First-principles data

[DFT (LDA)] Na2InGaS4 in I-4: lowest optical phonon frequency at Γ (imaginary shown as negative) = 81.67 cm^-1, average ε∞ = 4.824, direction-averaged n(0) = 2.196, refractive index difference ne − no = 0.007
[DFT (PBEsol)] Nb₃NiMo₄ in P4/mmm: bulk modulus = 235 GPa
[PET-OMat-S (machine-learned potential)] NbTi2C2N in Amm2: G_VRH = 80.54 GPa, Hill Young's modulus EH = 216.7 GPa, Poisson's ratio (Hill) = 0.345, polycrystalline longitudinal sound velocity = 7.662 km/s, shear sound speed (polycrystalline) = 3.725 km/s, Debye characteristic temperature from elastic data = 563.6 K
[DFT (PBEsol)] RbNaTeBr₄Cl₂ in C2: mean atomic volume = 36.3 Å3/atom
[hybrid DFT (HSE06)] Sc₄B₂SbTe in P-6m2 (remark: doubtful: it includes the strain energy of another functional's geometry): E_form = -0.60 eV atom⁻¹
[DFT (r2SCAN)] CsRbGeCl₄ in I4mm, +2% axial strain in the [110] direction: mean atomic volume = 33.2 Å3/atom
[AM05] Cr₂FeAl in Pmmm: net magnetization = 0.00 μB per atom
[hybrid DFT (HSE06)] zinc-blende ZnTe: calculated band gap = 2.25 eV [expt.: band gap 2.3 eV (zincblende)]
[hybrid DFT (HSE06)] La4Mg3Ga in R-3m, at 1 GPa: calculated band gap = 0.00 eV
[optB86b-vdW] MgSb2 in I4122: mean atomic volume = 30.7 Å3/atom
[HSE12s] SnSi₄C in Cm: calculated band gap = 0.00 eV
[r²SCAN+D3(BJ)] HfZrS₄ in C2/m, -4.5% uniaxial deformation along [010], cell otherwise fixed: calculated minimum vertical band gap = 0.850 eV